{"formula": "Hf2Pt3Pd3", "sg": "P63/mmc", "case": "neutral Hf vacancy (site 1 of 2), 32-atom cell, from the pure elements", "xc": "PBEsol", "defect formation energy [eV]": 6.52}
{"formula": "hexagonal Ti5Si3N", "sg": "P63/mcm, no. 193", "case": "neutral nitrogen-on-silicon antisite defect (N_Si), 36-atom supercell, elemental reference states", "xc": "r2SCAN", "defect formation energy [eV]": 1.13}
{"formula": "orthorhombic CdSn2S3", "sg": "Imm2, no. 44", "case": "neutral vacancy on the cadmium sublattice (V_Cd), 30-atom supercell, elemental reference states", "xc": "HSE06", "remark": "doubtful: it includes the strain energy of another functional's geometry", "defect formation energy [eV]": 1.97}
{"formula": "triclinic Au6Cu3Ga2", "sg": "P-1, no. 2", "case": "neutral vacancy on the gold sublattice (V_Au) (next to 6 Au, 4 Cu and 2 Ga), 33-atom supercell, elemental reference states", "xc": "LDA", "remark": "doubtful: it includes the strain energy of another functional's geometry", "defect formation energy [eV]": 1.20}
{"formula": "monoclinic RbH4VO2F4", "sg": "C2/c, no. 15", "case": "neutral vacancy on the hydrogen sublattice (v_H) (site 1 of 2), 24-atom supercell, elemental reference states", "xc": "r2SCAN+D3(BJ)", "defect formation energy [eV]": 1.11}
{"formula": "orthorhombic cesium lead iodide (CsPbI3)", "sg": "Cmcm, no. 63", "case": "neutral vacancy on the cesium sublattice (V_Cs), 30-atom supercell, elemental reference states", "xc": "LDA", "remark": "doubtful: it includes the strain energy of another functional's geometry", "defect formation energy [eV]": 4.30}
{"formula": "SrZn2F6", "sg": "C2/m", "case": "neutral Zn vacancy, 36-atom cell, from the pure elements", "xc": "MACE-MPA-0 (machine-learned potential)", "defect formation energy [eV]": 6.28}
{"formula": "Si8Ge5Sn3", "sg": "P1", "case": "neutral Si vacancy (site 3 of 8), 32-atom cell, from the pure elements", "xc": "HSE06", "remark": "doubtful: it includes the strain energy of another functional's geometry", "defect formation energy [eV]": 1.45}
{"formula": "rhombohedral SrCeN2", "sg": "R-3m, no. 166", "case": "neutral vacancy on the strontium sublattice (V_Sr), 28-atom supercell, elemental reference states", "xc": "r2SCAN", "defect formation energy [eV]": 4.89}
{"formula": "orthorhombic SrTe2", "sg": "Pnma, no. 62", "case": "neutral vacancy on the tellurium sublattice (V_Te) (8-fold site), 24-atom cell, Sr-rich growth conditions", "xc": "SevenNet-l3i5 (machine-learned potential)", "defect formation energy [eV]": -1.34}
{"formula": "tetragonal Mg4Sc5Al", "sg": "P4/mmm, no. 123", "case": "neutral aluminum-on-magnesium antisite defect (Al_Mg) (8-fold site), 40-atom supercell, elemental reference states", "xc": "r2SCAN", "defect formation energy [eV]": -1.03}
{"formula": "orthorhombic ordered Sr0.5Ca0.5Ga2O4", "sg": "Imm2, no. 44", "case": "neutral vacancy on the oxygen sublattice (V_O) (site 2 of 3), 28-atom supercell, elemental reference states", "xc": "SevenNet-l3i5+D3(BJ) (machine-learned potential)", "defect formation energy [eV]": 3.91}
{"formula": "monoclinic YCo4Ni8", "sg": "C2/m, no. 12", "case": "neutral vacancy on the nickel sublattice (V_Ni) (14-fold site), 26-atom supercell, elemental reference states", "xc": "PET-OMat-S (machine-learned potential)", "defect formation energy [eV]": 1.52}
{"formula": "orthorhombic zinc orthotitanate (Zn2TiO4)", "sg": "Imma, no. 74", "case": "neutral vacancy on the zinc sublattice (V_Zn) (4-fold site), 28-atom supercell, elemental reference states", "xc": "PBEsol", "remark": "doubtful", "defect formation energy [eV]": 5.22}
{"formula": "tetragonal Y4CNO2", "sg": "I4/mmm, no. 139", "case": "neutral nitrogen-on-carbon antisite defect (N_C), 32-atom supercell, elemental reference states", "xc": "r2SCAN", "defect formation energy [eV]": -2.28}
{"formula": "Ta2NbNi3Al6", "sg": "Cm", "case": "neutral Al vacancy (site 4 of 6), 36-atom cell, from the pure elements", "xc": "HSE06", "remark": "doubtful: it includes the strain energy of another functional's geometry", "defect formation energy [eV]": 2.88}
{"formula": "cubic V6PdAl", "sg": "Pm-3, no. 200", "case": "neutral vacancy on the vanadium sublattice (v_V), 32-atom supercell, elemental reference states", "xc": "r2SCAN", "defect formation energy [eV]": 2.44}
{"formula": "rhombohedral Hf4O", "sg": "R-3, no. 148", "case": "neutral vacancy on the hafnium sublattice (V_Hf) (14-fold site), 30-atom cell, O-rich growth conditions", "xc": "r2SCAN", "defect formation energy [eV]": 1.38}
{"formula": "trigonal ZrSnS2Te2", "sg": "P-3m1, no. 164", "case": "neutral vacancy on the zirconium sublattice (V_Zr), 24-atom supercell, elemental reference states", "xc": "r2SCAN+D3(BJ)", "defect formation energy [eV]": 6.40}
{"formula": "In3AlN3As", "sg": "P3m1", "case": "neutral As-on-In antisite (site 2 of 3), 32-atom cell, from the pure elements", "xc": "SevenNet-0 (machine-learned potential)", "defect formation energy [eV]": 1.53}
{"formula": "tetragonal CaCuBN", "sg": "P4/nmm, no. 129", "case": "neutral vacancy on the boron sublattice (V_B), 32-atom supercell, elemental reference states", "xc": "HSE06", "remark": "doubtful: it includes the strain energy of another functional's geometry", "defect formation energy [eV]": 2.35}
{"formula": "hexagonal niobium carbide (NbC)", "sg": "P63/mmc, no. 194", "case": "neutral vacancy on the carbon sublattice (V_C) (site 1 of 2), 48-atom cell, Nb-rich growth conditions", "xc": "HSE06", "remark": "doubtful: it includes the strain energy of another functional's geometry", "defect formation energy [eV]": -0.78}
{"formula": "cubic PdSn2", "sg": "Fm-3m, no. 225", "case": "neutral tin-on-palladium antisite defect (Sn_Pd), 24-atom cell, Sn-rich growth conditions", "xc": "r2SCAN", "remark": "doubtful", "defect formation energy [eV]": 1.56}
{"formula": "CaPt2Zn", "sg": "C2/m", "case": "neutral H interstitial, 36-atom cell, from the pure elements", "xc": "r2SCAN", "defect formation energy [eV]": 0.16}